Formula & Symmetry & System & Functional & Remark & Result \\
\hline
cubic ScZrRuPt & F-43m & - & PET-OMat-S (machine-learned potential) & - & cell volume per atom 17.7 Å^3/atom \\
orthorhombic Ca2Pt5AuAl4 & Cmmm & - & DFT-r2SCAN & doubtful & near-Fermi-level density of states (DOS, window half-width ≈ 0.4 eV) 0.280 states/eV per atom; mixing energy relative to CaPt3Al2 and CaAu3Al2 in the P6/mmm structure 3.080 meV per atom \\
tetragonal Y2ScInN4 & P4/mmm & (001)-plane biaxial strain: -1.5% & MACE-MPA-0 (machine-learned potential) & - & strain energy 7.167 meV per atom; avg. in-plane stress (+ = tension) -5.908 GPa \\
tetragonal Mn4Al3GaGe4 & I4mm & - & DFT-r2SCAN & without LO-TO splitting & highest optical phonon frequency at Γ 350 1/cm \\